Calculated properties

compound; space group; case; theory; remark; result; experiment
NiPtAs; P4/nmm; -; DFT-PBE; -; DOS within ~0.2 eV of E_F 0.738 states/eV per atom; -
ScLiO2; P41212; -; DFT-r2SCAN; -; hole effective mass (harmonic mean over directions) 4.775 m0; -
ThCr2Si2-type Co2ScSi2; -; -; DFT-PBEsol; -; "crystal density 5.487 g cm⁻³; average distance from each atom to its closest neighbor 2.352 Å; a 3.729 Å; unit-cell parameter c 9.534 Å; average of the 16 shortest interatomic distances from the Sc site 2.958 Å"; -
ordered Cd0.5Zn0.5MoO4; P2; +0.8% biaxial strain in the (100) plane; DFT-PBEsol; doubtful; effective mass of electrons 1.48 m0; -
AuLi2; R3m; -; SCAN; -; "DOS within ~0.2 eV of E_F 0.335 states/eV per atom; ⟨v_F⟩ 8.808 10⁵ m/s"; -
TaCaO3; Pm-3m; -; DFT-PBE; -; minimum optical phonon frequency ω_min at the Γ point (imaginary modes negative) -83.13 cm⁻¹; -
Al3Mn6ZrAs3; P-6m2; -; DFT (LDA); doubtful: it includes the strain energy of another functional's geometry; E_f -0.30 eV per atom; -
Al3NPAs; P3m1; +2.4% uniaxial strain along [0001]; DFT-PBEsol; -; "a 3.630 Å; unit-cell parameter c 9.311 Å; crystal density 3.140 g cm⁻³; average Poisson strain -0.667 %"; -
In4CuPd; I422; -; PET-OMat-S (machine-learned potential); -; V/N 20.6 A^3/atom; -
HfMo3S8; P-6m2; -; DFT (LDA); -; V/N 17.7 A^3/atom; -
TiNb2Si6; C222; -; DFT-r2SCAN; doubtful: it includes the strain energy of another functional's geometry; E_f -0.54 eV per atom; -
HfSnSSe3; P3m1; +3% biaxial strain in the (0001) plane, other dimensions held; PET-OMAD-S+D3(BJ) (machine-learned potential); -; "energy difference ΔE with respect to the unstrained lattice 17.45 meV/atom; mean biaxial stress (tension positive) 3.932 GPa"; -
TiNbVN3; Imm2; +1.12% shear strain between [100] and [001]; DFT-r2SCAN; -; "average distance from each atom to its closest neighbor 2.085 Å; shortest Ti–neighbor distance in the first coordination shell 2.036 Å; maximum first-shell Ti–neighbour separation r_max 2.132 Å"; -
AlTiLaScO6; R3; -; SevenNet-l3i5 (machine-learned potential); -; K_0 160 GPa; -
TiTa5C6; C2/m; +1.2% biaxial strain in the (001) plane; SevenNet-0 (machine-learned potential); -; V/N 11.2 A^3/atom; -
berthierite (FeSb2S4); Pnma; -2.4% uniaxial strain along [100], other dimensions held; DFT-r2SCAN; doubtful; "energy difference ΔE with respect to the unstrained lattice 2.944 meV/atom; uniaxial tensile stress (negative in compression) -1.949 GPa"; -
Mo3S4Se2; -; 2D slab; PW91; -; computed band-gap energy 1.61 eV; -
LuAlO3; C2/m; -; DFT-PBE; -; "crystal density 7.085 g cm⁻³; average distance from each atom to its closest neighbor 1.969 Å; a 11.34 Å; length of lattice vector b 3.141 Å; unit-cell parameter c 6.812 Å; lattice parameter β (conventional cell) 104.9 deg"; LuAlO3 (perovskite, Pnma): density = 8.34 g/cm³ (single crystal)
2H-WSe2; -; +1.6% uniaxial strain along [1-100], other dimensions held; vdW-DF-cx; -; "energy difference ΔE with respect to the unstrained lattice 3.040 meV/atom; uniaxial tensile stress (negative in compression) 2.945 GPa"; -
LiNbO3-type ZnGeO3; R3c; -2% biaxial strain in the (10-10) plane; PET-OMat-S+D3(BJ) (machine-learned potential); -; V/N 9.5 A^3/atom; -
NbInSr2O6; Fm-3m; -; mBJ; doubtful; effective mass of electrons 2.65 m0; -
TaMoCSi; R3m; -; DFT (LDA); -; "DOS within ~0.2 eV of E_F 0.813 states/eV per atom; ⟨v_F⟩ 3.724 10⁵ m/s"; -
CrCo6O8; P-1; -; DFT-r2SCAN; -; magnetic moment 1.34 μB/atom; -
t-ZrO2; -; at 1.5 GPa; DFT-PBE; -; computed band-gap energy 4.06 eV; ZrO2 (tetragonal, P42/nmc) at ambient pressure: band gap = 5.8 eV
NbScO4; P-4m2; at 9 GPa; rSCAN; -; V/N 10.1 A^3/atom; -
AlGa2B3N6; Amm2; -; r2SCAN+D3(BJ); -; computed band-gap energy 2.85 eV; -
NiTe; P63/mmc; on the lattice of CrTe; DFT-PBEsol; without LO-TO splitting; highest Γ-point phonon frequency 103 cm⁻¹; -
FeV4Li3O12; C2; -; PBE+U; -; E_f -2.34 eV per atom; -
Mg4P2Se; P4/mmm; -; LDA (VWN); -; computed band-gap energy 0.00 eV; -
rock-salt HfB; Fm-3m; -; MACE-MPA-0 (machine-learned potential); -; V/N 14.3 A^3/atom; -
Fe4Tm3Ge4; Immm; -; DFT-PBE; -; E_f -0.50 eV per atom; -
LuF3; Pm-3m; -; AM05; -; computed direct gap E_g,dir 6.747 eV; -